Q: What does r2SCAN meta-GGA give for Sr4N2FI (R-3m)?
A: The formation energy per atom is -1.7 eV per atom.

Task: estimate the DFT (PBEsol) result for Ti5MoSi2 (P-4m2).
Answer: formation energy per atom -0.5 eV per atom